crystal & space group & case & method & remark & result \\
\hline
cubic nickel disilicide & Fm-3m & carbon trapped by the silicon vacancy, C next to 4 Si, one Ni atom moved from its own site to a site of Si, including the vacancy's formation, C taken from CH4 with release of H2, removed Si referred to the pure element & PBEsol on rescaled r2SCAN geometries & not checked against measurements & solution energy without ZPE correction 4.53 eV; energy of solution corrected for zero-point vibrations using r2SCAN frequencies 4.00 eV \\
interstitial Co in amorphous GeS2 & - & charge +2, Fermi level at mid-gap, mean over cells' lowest sites & PBEsol on r2SCAN geometries & not checked against measurements; a learned potential made the glass; the guest binds to a flaw of the glass in some cells & heat of solution relative to bulk Co 1.89 eV; incorporation energy relative to an isolated Co atom -3.93 eV \\